DFT results

crystal	symmetry	method	result
Ti<sub>5</sub>Al<sub>2</sub>C<sub>3</sub> MAX phase	-	r2SCAN	√⟨u²⟩ per Cartesian component for Ti at 298 K 0.053 angstrom; √⟨u²⟩ per Cartesian component for Al at 298 K 0.086 angstrom; √⟨u²⟩ per Cartesian component for C at 298 K 0.060 angstrom
Pt<sub>2</sub>VS<sub>6</sub>	P-1	r2SCAN+rVV10	√⟨u²⟩ per Cartesian component for Pt at 298 K 0.085 angstrom; √⟨u²⟩ per Cartesian component for V at 298 K 0.109 angstrom; √⟨u²⟩ per Cartesian component for S at 298 K 0.098 angstrom
LuY3O6	C2	r2SCAN	√⟨u²⟩ per Cartesian component for Lu at 298 K 0.061 angstrom; √⟨u²⟩ per Cartesian component for Y at 298 K 0.063 angstrom; √⟨u²⟩ per Cartesian component for O at 298 K 0.074 angstrom
LiSr<sub>2</sub>Fe<sub>2</sub>N<sub>3</sub>	C2/c	r2SCAN	√⟨u²⟩ per Cartesian component for Li at 298 K 0.116 angstrom; √⟨u²⟩ per Cartesian component for Sr at 298 K 0.084 angstrom; √⟨u²⟩ per Cartesian component for Fe at 298 K 0.076 angstrom; √⟨u²⟩ per Cartesian component for N at 298 K 0.090 angstrom
BaZnO2	P3121	r2SCAN	√⟨u²⟩ per Cartesian component for Ba at 298 K 0.097 angstrom; √⟨u²⟩ per Cartesian component for Zn at 298 K 0.087 angstrom; √⟨u²⟩ per Cartesian component for O at 298 K 0.109 angstrom
Ba<sub>2</sub>Cu(PO<sub>4</sub>)<sub>2</sub>	C2/m	r2SCAN	√⟨u²⟩ per Cartesian component for Ba at 298 K 0.090 angstrom; √⟨u²⟩ per Cartesian component for Cu at 298 K 0.084 angstrom; √⟨u²⟩ per Cartesian component for P at 298 K 0.082 angstrom; √⟨u²⟩ per Cartesian component for O at 298 K 0.108 angstrom
PdGeS<sub>3</sub>	C2/m	r2SCAN+rVV10	√⟨u²⟩ per Cartesian component for Pd at 298 K 0.106 angstrom; √⟨u²⟩ per Cartesian component for Ge at 298 K 0.109 angstrom; √⟨u²⟩ per Cartesian component for S at 298 K 0.116 angstrom
K<sub>4</sub>Al<sub>3</sub>Si<sub>3</sub>O<sub>12</sub>Cl sodalite	-	r2SCAN	√⟨u²⟩ per Cartesian component for K at 298 K 0.125 angstrom; √⟨u²⟩ per Cartesian component for Al at 298 K 0.071 angstrom; √⟨u²⟩ per Cartesian component for Si at 298 K 0.070 angstrom; √⟨u²⟩ per Cartesian component for O at 298 K 0.102 angstrom; √⟨u²⟩ per Cartesian component for Cl at 298 K 0.175 angstrom